- Ruddlesden–Popper Cs2SnI2Cl2: r2SCAN+rVV10 mean Bader effective charge QB of Cs 0.85 e, mean Bader effective charge QB of Sn 1.20 e, mean Bader effective charge QB of I -0.70 e, mean Bader effective charge QB of Cl -0.75 e
- LaZrSb (I4/mmm): r2SCAN+rVV10 mean Bader effective charge QB of La 1.17 e, mean Bader effective charge QB of Zr 0.63 e, mean Bader effective charge QB of Sb -1.80 e
- Ag4ZnCl6 (Cc): r2SCAN+rVV10 mean Bader effective charge QB of Ag 0.60 e, mean Bader effective charge QB of Zn 1.15 e, mean Bader effective charge QB of Cl -0.59 e
- Pu4ZrO10 (R-3m): r2SCAN+U mean Bader effective charge QB of Pu 2.51 e, mean Bader effective charge QB of Zr 2.71 e, mean Bader effective charge QB of O -1.28 e
- Mg3Ga12Al (P4/mmm): r2SCAN meta-GGA mean Bader effective charge QB of Mg 1.58 e, mean Bader effective charge QB of Ga -0.45 e, mean Bader effective charge QB of Al 0.68 e
- C4N4S3 (Pbcn): r2SCAN+rVV10 mean Bader effective charge QB of C 0.43 e, mean Bader effective charge QB of N -1.41 e, mean Bader effective charge QB of S 1.31 e
- NbCo5Ga4 (P4/mmm): r2SCAN meta-GGA mean Bader effective charge QB of Nb 0.91 e, mean Bader effective charge QB of Co -0.40 e, mean Bader effective charge QB of Ga 0.28 e
- AcPaMo2O8 (I-4): r2SCAN+U mean Bader effective charge QB of Ac 2.32 e, mean Bader effective charge QB of Pa 3.01 e, mean Bader effective charge QB of Mo 2.30 e, mean Bader effective charge QB of O -1.24 e